Computed values

- YZr3C2S2 [P3m1], P substituting for C (next to 6 Zr), 1 in 8: N12 mean density of states in a window of roughly ±0.4 eV centred on EF 0.306 states/eV per atom
- PtRh2(101) surface [I4/mmm], thickness t = 10.5 Å: v2-sregTM mean density of states in a window of roughly ±0.2 eV centred on EF 1.587 states/eV per atom
- CuPd4Si3Sr2 [P-4m2]: HSE mean density of states in a window of roughly ±0.4 eV centred on EF 0.422 states/eV per atom
- MoRuGe4 [P21/m]: GGA-PBEsol V/N 15 Å^3/atom
- SiZr8(001) surface [I4/mmm], thickness t = 6.3 Å: r²SCAN mean nearest-neighbour distance 2.950 Å, slab thickness d between the centres of the outermost atoms 4.359 Å, shortest interatomic distance 2.891 Å
- AuNiSb(110) surface [F-43m], thickness t = 10.6 Å: HSE (remark: doubtful: it includes the strain energy of another functional's geometry) surface energy 0.9 J m-2
- CoNi4Pt3 [Cm], substitutional Al on the Pt site (site 3 of 3), substituted fraction x = 1/12: r²SCAN mean density of states in a window of roughly ±0.4 eV centred on EF 0.924 states/eV per atom, near-EF spin polarization -64.69 %, net spin magnetic moment per cell 23.28 μB, maximum atom-resolved spin moment 2.125 μB
- ZrCoSi3 [Cmmm]: SevenNet-0 (machine-learned potential) V/N 15 Å^3/atom
- CCo2MgRh [Pmmm], substitutional Li on the Mg site, substituted fraction x = 1/6: r²SCAN ΔE_sub 0.7 eV
- Al4RhRu3 [P4/mmm]: r²SCAN V/N 13 Å^3/atom
- Ag2BaCaZn2(11-20) surface [P-3m1], thickness t = 7.0 Å: HSEsol+SOC mean density of states in a window of roughly ±0.2 eV centred on EF 0.529 states/eV per atom
- Fe2NiPt [I4/mmm], substitutional Ru on the Fe site, substituted fraction x = 1/16: r²SCAN ΔE_sub 0.7 eV
- heazlewoodite-type Ni3Se2(10-10) surface, thickness t = 6.9 Å: DFT-LDA work function Φ 5.0 eV
- GeIn4S10Si [P1]: GGA-PBEsol directional harmonic mean hole mass ⟨1/mh*⟩⁻¹ 0.706 m_e, ΔE_mix vs. P1 In2GeS5 and P1 In2SiS5 0.065 meV atom⁻¹
- delafossite CuAlO2 [R-3m], Fe substituting for Cu, 14.3% Fe: BLYP net spin magnetic moment per cell 3 μB, maximum atom-resolved spin moment 2.908 μB
- BaCu [R-3m]: r²SCAN V/N 36 Å^3/atom